Computed values

Calculations on Mo(CH2CHCH2)Cp(CO)2 adsorbed on Mo(110) precovered with 1.7 CH2CHCH2 per nm² (1.75 nm² surface supercell) with rev-vdW-DF2 (remark: this method missed its lab check on clean surfaces; an adsorbed state may be short-lived; it may split as it lands) yield a change in adsorption energy relative to the clean surface (positive = weaker binding) of 0.40 eV. Calculations on the band of the O-H stretch of OH bonded to Si (one mode per cell) at the reacting site before the step O-H* + HfCl4 → O-HfCl3* + HCl on dried amorphous SiO2, with strained, exposed Si and 1.4 free OH per nm² (1.5 nm² cell) with r²SCAN+rVV10 (remark: such values missed their lab check in r2SCAN+rVV10; one small patch, and a learned potential made the glass) yield a harmonic normal-mode frequency of 3845 cm^-1, an anharmonic wavenumber estimated from a Morse potential of 3660 cm^-1 and a harmonic wavenumber after deuteration (H → D) of 2800 cm^-1.